- hydroxylated α-cristobalite SiO2(101) surface with a single-silanol density of 4.9 OH/nm², etch step (*O)3SiF + HF(g) + HF(g) → (*O)2SiF2 + *OH + HF(g) (HF breaking the Si-O back bond, with a second HF as the proton's relay), lateral cell area of 1.63 nm²: rev-vdW-DF2//r²SCAN+rVV10 (remark: not checked against measurements; a better way to the gas may need less) desorption energy of the gaseous reaction product 0.35 eV